Simulation summary

r2SCAN+rVV10 run on Cs2 S4 Se1 (C2/m) finished: density-of-states mass of conduction electrons = 0.71 m₀, effective conduction band density of states (300 K) = 1.5e+19 cm⁻³, energy difference between the first and second conduction bands = 0.39 eV, effective mass (holes) = 0.96 m₀, hole density-of-states effective mass = 4.0 m₀, NV (300 K) = 2e+20 cm⁻³
r2SCAN run on disodium tetrasulfide (I-42d) finished: density-of-states mass of conduction electrons = 5.0 m₀, effective conduction band density of states (300 K) = 2.8e+20 cm⁻³, energy difference between the first and second conduction bands = 0.06 eV, effective mass (holes) = 5.4 m₀, hole density-of-states effective mass = 8.6 m₀, NV (300 K) = 6.3e+20 cm⁻³
r2SCAN run on Ca2AuP (Fm-3m) finished: density-of-states mass of conduction electrons = 1.6 m₀, effective conduction band density of states (300 K) = 4.9e+19 cm⁻³, energy difference between the first and second conduction bands = 1.05 eV, effective mass (holes) = 0.13 m₀, hole density-of-states effective mass = 0.51 m₀, NV (300 K) = 9.1e+18 cm⁻³
r2SCAN+rVV10 run on sulvanite-type copper vanadium telluride finished: density-of-states mass of conduction electrons = 5.4 m₀, effective conduction band density of states (300 K) = 3.2e+20 cm⁻³, energy difference between the first and second conduction bands = 0.00 eV, effective mass (holes) = 0.54 m₀, hole density-of-states effective mass = 1.2 m₀, NV (300 K) = 3.4e+19 cm⁻³
r2SCAN run on Ag1 Cu2 S4 Ta1 (P-42m) finished: density-of-states mass of conduction electrons = 1.2 m₀, effective conduction band density of states (300 K) = 3.5e+19 cm⁻³, energy difference between the first and second conduction bands = 0.59 eV, effective mass (holes) = 0.98 m₀, hole density-of-states effective mass = 1.8 m₀, NV (300 K) = 6.1e+19 cm⁻³
r2SCAN+U run on Cr1 O6 Sr2 Ta1 (I4/m) finished: density-of-states mass of conduction electrons = 1.8 m₀, effective conduction band density of states (300 K) = 6.1e+19 cm⁻³, energy difference from the first conduction band to the next with the same spin = 0.22 eV, effective mass (holes) = 3.1 m₀, hole density-of-states effective mass = 4.9 m₀, NV (300 K) = 2.7e+20 cm⁻³
r2SCAN run on Ag1 O1 Sb1 Se1 (P4/nmm) finished: density-of-states mass of conduction electrons = 0.20 m₀, effective conduction band density of states (300 K) = 2.2e+18 cm⁻³, energy difference between the first and second conduction bands = 0.21 eV, effective mass (holes) = 0.34 m₀, hole density-of-states effective mass = 1.4 m₀, NV (300 K) = 4.3e+19 cm⁻³
r2SCAN run on F4 Ra1 (R-3m) finished: density-of-states mass of conduction electrons = 21 m₀, effective conduction band density of states (300 K) = 2.4e+21 cm⁻³, effective mass (holes) = 0.98 m₀, hole density-of-states effective mass = 14 m₀, NV (300 K) = 1.4e+21 cm⁻³, energy separation ΔE to the next valence band = 0.16 eV
r2SCAN run on trigonal K1.5Na0.5CrO4 finished: density-of-states mass of conduction electrons = 14 m₀, effective conduction band density of states (300 K) = 1.3e+21 cm⁻³, energy difference between the first and second conduction bands = 0.00 eV, effective mass (holes) = 5.5 m₀, hole density-of-states effective mass = 16 m₀, NV (300 K) = 1.6e+21 cm⁻³
r2SCAN run on Ca2UO5 (P21/c) finished: density-of-states mass of conduction electrons = 25 m₀, effective conduction band density of states (300 K) = 3.2e+21 cm⁻³, energy difference between the first and second conduction bands = 0.00 eV, effective mass (holes) = 6.0 m₀, hole density-of-states effective mass = 9.2 m₀, NV (300 K) = 7e+20 cm⁻³
r2SCAN run on Na2Cr2US6 (C2/m) finished: density-of-states mass of conduction electrons = 1.4 m₀, effective conduction band density of states (300 K) = 4.3e+19 cm⁻³, energy difference from the first conduction band to the next with the same spin = 0.48 eV, separation between Ec↑ and Ec↓ = 0.90 eV, effective mass (holes) = 3.8 m₀, hole density-of-states effective mass = 3.5 m₀
r2SCAN run on Bi2 Li3 Se6 Tm1 (C2/m) finished: density-of-states mass of conduction electrons = 0.90 m₀, effective conduction band density of states (300 K) = 2.1e+19 cm⁻³, energy difference between the first and second conduction bands = 0.53 eV, effective mass (holes) = 0.39 m₀, hole density-of-states effective mass = 0.55 m₀, NV (300 K) = 1e+19 cm⁻³
r2SCAN run on Hg1 O6 Rb2 Se2 (R-3m) finished: density-of-states mass of conduction electrons = 0.60 m₀, effective conduction band density of states (300 K) = 1.2e+19 cm⁻³, energy difference between the first and second conduction bands = 2.32 eV, effective mass (holes) = 8.7 m₀, hole density-of-states effective mass = 16 m₀, NV (300 K) = 1.6e+21 cm⁻³
r2SCAN run on Cs3 Ga1 Li2 Mo4 O16 (I-42d) finished: density-of-states mass of conduction electrons = 3.4 m₀, effective conduction band density of states (300 K) = 1.6e+20 cm⁻³, energy difference between the first and second conduction bands = 0.01 eV, hole density-of-states effective mass = 27 m₀, NV (300 K) = 3.4e+21 cm⁻³, energy separation ΔE to the next valence band = 0.00 eV
r2SCAN run on Al1 K2 Na1 O3 (Cmme) finished: density-of-states mass of conduction electrons = 0.44 m₀, effective conduction band density of states (300 K) = 7.3e+18 cm⁻³, energy difference between the first and second conduction bands = 1.85 eV, effective mass (holes) = 3.5 m₀, hole density-of-states effective mass = 3.3 m₀, NV (300 K) = 1.5e+20 cm⁻³
r2SCAN+rVV10 run on Br1 Cl5 Rb2 Si1 (I4mm) finished: density-of-states mass of conduction electrons = 0.53 m₀, effective conduction band density of states (300 K) = 9.6e+18 cm⁻³, energy difference between the first and second conduction bands = 3.18 eV, effective mass (holes) = 1.7 m₀, hole density-of-states effective mass = 3.8 m₀, NV (300 K) = 1.9e+20 cm⁻³
r2SCAN+rVV10 run on Fr2 I6 Pa1 (Fm-3m) finished: density-of-states mass of conduction electrons = 11 m₀, effective conduction band density of states (300 K) = 8.9e+20 cm⁻³, energy difference from the first conduction band to the next with the same spin = 0.00 eV, hole density-of-states effective mass = 19 m₀, NV (300 K) = 2.1e+21 cm⁻³, ΔE to next VB (same spin) = 1.45 eV
r2SCAN run on Ni3 Sb4 U3 (I-43d) finished: density-of-states mass of conduction electrons = 2.5 m₀, effective conduction band density of states (300 K) = 1e+20 cm⁻³, energy difference from the first conduction band to the next with the same spin = 0.06 eV, separation between Ec↑ and Ec↓ = 0.57 eV, effective mass (holes) = 5.3 m₀, hole density-of-states effective mass = 5.7 m₀
r2SCAN+U+rVV10 run on Ce1 Cl6 K1 V1 (P-31c) finished: density-of-states mass of conduction electrons = 38 m₀, effective conduction band density of states (300 K) = 5.9e+21 cm⁻³, energy difference from the first conduction band to the next with the same spin = 0.00 eV, hole density-of-states effective mass = 26 m₀, NV (300 K) = 3.4e+21 cm⁻³, ΔE to next VB (same spin) = 0.00 eV
r2SCAN run on Ca1 O14 P4 Sn3 (P21/c) finished: density-of-states mass of conduction electrons = 4.5 m₀, effective conduction band density of states (300 K) = 2.4e+20 cm⁻³, energy difference between the first and second conduction bands = 0.00 eV, effective mass (holes) = 2.2 m₀, hole density-of-states effective mass = 4.7 m₀, NV (300 K) = 2.5e+20 cm⁻³
r2SCAN run on Ir3 La5 Mg1 O16 (P-1) finished: density-of-states mass of conduction electrons = 11 m₀, effective conduction band density of states (300 K) = 9.4e+20 cm⁻³, energy difference from the first conduction band to the next with the same spin = 0.02 eV, effective mass (holes) = 7.4 m₀, hole density-of-states effective mass = 6.7 m₀, NV (300 K) = 4.3e+20 cm⁻³
r2SCAN+rVV10 run on ordered K0.5Na0.5InBr2 (P2/m) finished: density-of-states mass of conduction electrons = 0.68 m₀, effective conduction band density of states (300 K) = 1.4e+19 cm⁻³, energy difference between the first and second conduction bands = 0.41 eV, effective mass (holes) = 1.5 m₀, hole density-of-states effective mass = 1.9 m₀, NV (300 K) = 6.6e+19 cm⁻³
r2SCAN+rVV10 run on Br4 Cl1 Pd1 (P-1) finished: density-of-states mass of conduction electrons = 7.5 m₀, effective conduction band density of states (300 K) = 5.1e+20 cm⁻³, energy difference from the first conduction band to the next with the same spin = 0.00 eV, effective mass (holes) = 9.9 m₀, hole density-of-states effective mass = 8.7 m₀, NV (300 K) = 6.4e+20 cm⁻³
r2SCAN run on O6 Pt1 Sr2 Te1 (C2/m) finished: density-of-states mass of conduction electrons = 4.6 m₀, effective conduction band density of states (300 K) = 2.5e+20 cm⁻³, energy difference between the first and second conduction bands = 1.49 eV, effective mass (holes) = 3.1 m₀, hole density-of-states effective mass = 6.9 m₀, NV (300 K) = 4.6e+20 cm⁻³